Crystal	Symmetry	System	Functional	Thermoelectric power (TEP) at 300 K with doping of 1e+18 per cubic centimetre [μV K⁻¹]	Thermoelectric power (TEP) at 300 K with doping of 1e+19 per cubic centimetre [μV K⁻¹]	Thermoelectric power (TEP) at 300 K with doping of 1e+20 per cubic centimetre [μV K⁻¹]	Thermoelectric power (TEP) at 300 K with doping of 1e+21 per cubic centimetre [μV K⁻¹]
Ba(SCN)Cl	P2<sub>1</sub>/m	hole transport	r2SCAN + spin-orbit coupling	683	485	292	135